Computed values

| formula | space group | system | functional | result | observed |
|---|---|---|---|---|---|
| Co₂RhPt | P3m1 | - | MACE-MPA-0 (machine-learned potential) | lowest optical-branch frequency at the BZ center (negative for an imaginary mode) 36.05 cm-1 | - |
| ordered YSc₂.₅Ga₀.₅N₄ | P4/mmm | +2% (001) biaxial strain | PBEsol | lattice parameter along the a axis 4.680 Å; lattice parameter c 8.895 Å; density 4.981 g/cm³; ⟨dNN⟩ 2.190 Å; minimum distance from Sc to its nearest neighbors 2.159 Å; distance from scandium to the furthest atom in its first coordination sphere 2.342 Å | - |
| Sr2MnCoO6 | P4/mmm | +5.4% shear strain between [100] and [001] | PBE | ⟨dNN⟩ 2.055 Å; minimum distance from Co to its nearest neighbors 1.902 Å; distance from cobalt to the furthest atom in its first coordination sphere 1.993 Å | - |
| Ca₂Mn₂N | P4/mmm | -0.5% (001) biaxial strain | PBE | volume 19 Å3/atom | - |
| ordered KTa₀.₅Nb₀.₅O₃ | Amm2 | +1.5% (001) biaxial strain | PBEsol | lowest optical-branch frequency at the BZ center (negative for an imaginary mode) -225.2 cm-1; mean high-frequency relative permittivity 6.034; isotropically averaged refractive index n(λ → ∞) 2.457 | KTa0.5Nb0.5O3 (alloy): refractive index 2.275 (film, at 488 nm) |
| TeMoO₆ | P4mm | at the lattice parameters of WMoO₆ | MS2 | calculated VBM–CBM gap 0.6 eV | - |
| WTiO₄ | Pmn2₁ | -2% (001) biaxial strain | PBEsol | calculated VBM–CBM gap 0.0 eV | - |
| Hf₅Nb₃N₈ | P2/m | -1.5% [100] uniaxial strain | revPBE | calculated VBM–CBM gap 0.0 eV | - |
| ordered In₀.₂₅Sc₀.₂₅Al₀.₅N | P3m1 | - | PBE | lowest optical-branch frequency at the BZ center (negative for an imaginary mode) 84.94 cm-1; mean high-frequency relative permittivity 5.861 | - |
| palladium | - | - | LDA | DOS near EF (about ±0.2 eV) 2.064 states/eV per atom; mean Fermi speed 2.989 10⁵ m/s; G_VRH 54.33 GPa; polycrystalline Young's modulus (Hill) 151.2 GPa; C11 271.2 GPa; C12 213.4 GPa | shear modulus 44.1 GPa (polycrystal, 293 K), Young's modulus 117 GPa (fcc), C11 227.1 GPa (cubic, single crystal), C12 174.15 GPa (single crystal, 220 K) |
| ordered Cd₀.₅Zn₀.₅O | P3m1 | +2% [0001] uniaxial strain | PET-OMat-S+D3(BJ) (machine-learned potential) | E_strained − E_unstrained 2.295 meV atom⁻¹; tension-positive uniaxial stress 2.588 GPa | - |
| In7AlN6Sb2 | Pm | - | PET-OMat-S (machine-learned potential) | bulk elastic modulus 41 GPa | - |